Computed values

[HSE06 hybrid DFT] rhombohedral Cd₃Zn₄Se₇ in R3, neutral O interstitial (Oᵢ), 28-atom cell: largest displacement of a host atom = 0.502 angstrom
[EAM (force field)] orthorhombic FeAgPd₅Cu₂ in Fmm2: Hill-averaged shear modulus G_H = 45.74 GPa, E_VRH = 125.4 GPa, largest normal-mode wavenumber at the simulation cell's Brillouin-zone center = 214.7 cm-1, FePd₆Cu₂–FeAg₆Cu₂ mixing energy (Fmmm endmembers as reference) = 21.83 meV atom⁻¹, Poisson's ratio (Voigt–Reuss–Hill average) = 0.371, polycrystalline longitudinal sound velocity = 4.553 km/s
[rev-vdW-DF2] monoclinic SnTiNb₂S₈ in C2, Bi atom occupying a Sn lattice site (Bi_Sn), 1 in 4 (remark: doubtful: it includes the strain energy of another functional's geometry): substitution energy = 0.34 eV
[HSE06 hybrid DFT] rhombohedral Pt₂Cu₄Al₉ in R3, Au atom occupying a Pt lattice site (Au_Pt) (site 2 of 2), 1 in 4: density of states within about 0.4 eV of the Fermi energy = 0.199 states/eV per atom
[HSE06 hybrid DFT] rhombohedral Sc₃Rh₄Cu in R3̄m, (101̄0) slab, 5.1 Å film: density of states within about 0.2 eV of the Fermi energy = 0.316 states/eV per atom
[r2SCAN meta-GGA] monoclinic Nb₆Mo₅Ge in C2/m: density of states within about 0.4 eV of the Fermi energy = 0.591 states/eV per atom
[GGA-PBEsol] tetragonal Ba₂Fe₂OSe₂F₂ in I4/mmm, (100) slab, 6.2 Å film: surface energy per unit area = 0.71 J m⁻²
[DFT-LDA] Ti4IrCu in P4/mmm: density of states within about 0.2 eV of the Fermi energy = 0.555 states/eV per atom
[r2SCAN meta-GGA] cubic trilithium tantalate in I4̄3m, Zn atom occupying a Li lattice site (Zn_Li), 1 in 12: total spin magnetic moment of the cell = 1 Bohr magnetons, largest atomic spin magnetic moment = 0.411 Bohr magnetons
[GGA-PBEsol] Y8Si3Ge5O28 in P1: compression modulus = 146 GPa
[GGA-PBEsol] tetragonal Y₅RhPd₄ in P4/mmm: density of states within about 0.2 eV of the Fermi energy = 0.602 states/eV per atom
[r2SCAN+D3(BJ)-ATM] tetragonal MgCdZn₂O₄ in I4̄, P atom occupying an O lattice site (P_O), 1 in 16: calculated highest occupied to lowest unoccupied eigenvalue gap = 0.000 eV
[r2SCAN meta-GGA] triclinic Mo₂CoAl₉ in P1, neutral Al vacancy (V_Al) (site 1 of 5), 36-atom cell: average outward displacement of the defect's nearest neighbors = -0.110 angstrom, largest displacement of a host atom = 0.833 angstrom
[r2SCAN+SOC] tetragonal AuIn₈ in I4/mmm, (100) slab, 19.6 Å film (remark: doubtful: it includes the strain energy of another functional's geometry): surface energy per unit area = 0.35 J m⁻²
[MS1] rhombohedral CaZn₂TeO₆ in R3, S atom occupying an O lattice site (S_O) (site 1 of 2), 1 in 24 (remark: doubtful: it includes the strain energy of another functional's geometry): substitution energy = 2.74 eV
[HSE06 hybrid DFT] orthorhombic V₄Pd in Fmmm, (100) slab, 10.7 Å film: calculated band-gap energy = 0.00 eV